We ran MS2 on a (100)-oriented surface of GaBi (gallium bismuthide) (space group P4/nmm, no. 129) (d_slab = 11.7 Å) and found that its electronic DOS in a window of about ±0.2 eV centered on the Fermi energy is 0.451 states/eV per atom.